Simulation summary

[LDA] orthorhombic ordered W0.5Mo0.5 in No. 65: volume = 15 Å³ per atom
[PBE] tetragonal NaCuB2Te4 in No. 97 (remark: doubtful): electronic density of states near the Fermi level (within about 0.2 eV) = 0.141 states/eV per atom